Simulation summary

At the DFT-r2SCAN level, Cr<sub>2</sub>N (#14) shows a shear modulus G of 125 GPa and a Young's modulus E of 287 GPa. In experiments on Cr2N (hexagonal, P-31m), the Young's modulus is 313.8 GPa.
At the DFT-PBEsol level, PbIn8O8 (Fm-3m) shows a shear modulus G of 12 GPa and a Young's modulus E of 36 GPa.
According to r2SCAN+rVV10, GaHg<sub>2</sub>Cl<sub>5</sub> (#13) has a shear modulus G of 6 GPa and a Young's modulus E of 16 GPa.
At the DFT-r2SCAN level, Ru8Al4Ge3Si6 (C2/c) shows a shear modulus G of 113 GPa and a Young's modulus E of 284 GPa.
According to DFT-r2SCAN, LiNaKAs (#31) has a shear modulus G of 10 GPa and a Young's modulus E of 24 GPa.
At the DFT-r2SCAN level, V<sub>2</sub>ZrCrO<sub>6</sub> (#146) shows a shear modulus G of 89 GPa and a Young's modulus E of 233 GPa.
At the DFT-r2SCAN level, CuFeSrAs<sub>2</sub> (#66) shows a shear modulus G of 29 GPa and a Young's modulus E of 76 GPa.
According to DFT-r2SCAN, TiGaLiGeO<sub>6</sub> (#1) has a shear modulus G of 49 GPa and a Young's modulus E of 128 GPa.
At the DFT-r2SCAN level, Bi<sub>2</sub>InAuPt<sub>3</sub>Te (#156) shows a shear modulus G of 24 GPa and a Young's modulus E of 68 GPa.
At the r2SCAN+rVV10 level, AlNi<sub>5</sub>Te<sub>2</sub> (#139) shows a shear modulus G of 34 GPa and a Young's modulus E of 82 GPa.
At the DFT-r2SCAN level, GaBiSb<sub>2</sub>O<sub>8</sub> (#15) shows a shear modulus G of 85 GPa and a Young's modulus E of 213 GPa.
At the DFT-r2SCAN level, WBi<sub>4</sub>O<sub>8</sub>Te (#30) shows a shear modulus G of 41 GPa and a Young's modulus E of 101 GPa.
According to DFT-r2SCAN, Zn<sub>2</sub>SrBaO<sub>4</sub> (#38) has a shear modulus G of 47 GPa and a Young's modulus E of 122 GPa.
At the DFT-r2SCAN level, W<sub>2</sub>Mg<sub>2</sub>YHoLi<sub>2</sub>N<sub>8</sub> (#1) shows a shear modulus G of 28.7 GPa and a Young's modulus E of 77.1 GPa.
At the r2SCAN+rVV10 level, ZnO (#62) shows a shear modulus G of 32 GPa and a Young's modulus E of 89 GPa. In the lab, ZnO (P63mc) shows a shear modulus of 44.2 GPa and a Young's modulus of 120 GPa (303 K).
According to DFT-r2SCAN, Ga<sub>7</sub>Fe<sub>16</sub>Sc<sub>6</sub> (#225) has a shear modulus G of 49 GPa and a Young's modulus E of 130 GPa.